According to DFT (r2SCAN), a neutral P self-interstitial in Y2H6P3F3 (space group No. 150) (42 atoms per supercell) has a net spin magnetisation per cell of 1 Bohr magnetons and a max. atomic spin moment ms of 0.060 Bohr magnetons.